Computed values

first transition state in the aqueous oxidation of the Ge-Si bond of GeH(OH)2-SiH3 (a cluster model of SiGe) by H2O2 with HF, 3 further explicit waters, etchant at 1 mol/L, its parts already together, multistep oxidation; at this point: Si-F forms, Ge-Si breaks and 4 H transfers | ωB97M-V/SMD//B3LYP-D4 | Ge-Si Wiberg bond order (bond to the leaving group) 0.84 | intrinsic atomic orbital charge on the central Ge 0.88 e | intrinsic atomic orbital charge on the leaving Si 0.59 e
the third transition state in the aqueous oxidation of the Ge-Si bond of Ge(OH)3-SiH3 (a cluster model of SiGe) by HO2⁻, 3 further explicit waters, etchant at 1 mol/L, multistep oxidation; at this point: Ge-O forms and O-O breaks | ωB97M-V/SMD//B3LYP-D4 | Ge-Si Wiberg bond order (bond to the leaving group) 0.30 | intrinsic atomic orbital charge on the central Ge 1.00 e | intrinsic atomic orbital charge on the leaving Si 0.86 e | Ge-O Wiberg bond order (forming bond) 0.18
first saddle point for oxidation of the Ge-Si bond of GeH2F-SiH3, a cluster model of SiGe, by H2O2 in water, 3 further explicit waters, etchant at 1 mol/L, multistep oxidation; at this point: Si-O forms and H transfer | ωB97M-V/SMD//B3LYP-D4 | Ge-Si Wiberg bond order (bond to the leaving group) 0.77 | intrinsic atomic orbital charge on the central Ge 0.54 e | intrinsic atomic orbital charge on the leaving Si 0.64 e
first saddle point for oxidation of the Ge-Si bond of GeH2(SiH3)-SiH3, a cluster model of SiGe, by H2O2 in water, 2 further explicit waters, etchant at 1 mol/L, multistep oxidation; at this point: Si-O forms and 2 H transfers | ωB97M-V/SMD//B3LYP-D4 | Ge-Si Wiberg bond order (bond to the leaving group) 0.91 | intrinsic atomic orbital charge on the central Ge 0.01 e | intrinsic atomic orbital charge on the leaving Si 0.56 e